Simulation summary

With vdW-DF3-opt2, we obtain for TaVSe<sub>5</sub> (No. 31) (remark: doubtful: it includes the strain energy of another functional's geometry) a formation energy referenced to the Pmmn phases of V<sub>2</sub>Se<sub>5</sub> and Ta<sub>2</sub>Se<sub>5</sub> of 5.311 meV per atom.